1. W2CuCaO8 (P-1), P_{O} (site 4 of 4), on 1 of 32 sublattice sites: HSE06 (remark: doubtful: it includes the strain energy of another functional's geometry) energy of substitution 5.42 eV
2. Sn4ZrS10 (C2/m), 2D sheet, 2L: r2SCAN+D3(BJ)-ATM (remark: doubtful) electron effective mass 1.25 m_0